First-principles data

When the reaction Hf(OtBu)4 → Hf(OtBu)3* + OtBu* (Hf(OtBu)4 = tetrakis(tert-butoxo)hafnium) on unpassivated a-HfO2 slab without adsorbates (1.19 nm² supercell) is calculated with HSE06-D3(BJ)//r²SCAN+rVV10 (remark: not checked against measurements; one patch of a glass that a learned potential made), the reaction energy to the adsorbed products, relative to the separated reactants is -3.95 eV.